First-principles data

Q: What does WC give for Zn substituting for Pd in RhCoPd2As2 (P-4m2) (1 in 8)?
A: The near-Fermi-level density of states (DOS, window half-width ≈ 0.4 eV) is 0.409 states/eV per atom.

Task: estimate the SOGGA result for the (110) surface of Ti2RuNi2Al5 (P4/mmm) (8.2 Å film).
Answer: work function φ 4.43 eV

Q: What does r²SCAN give for orthorhombic Mg2LaCd3 (Amm2)?
A: The E_f is -0.18 eV atom⁻¹.

Task: estimate the SevenNet-l3i5 (machine-learned potential) result for a neutral Te-on-I antisite in Rb2TeBr4I2 (I4/m) (36-atom cell, from the pure elements).
Answer: formation enthalpy 1.23 eV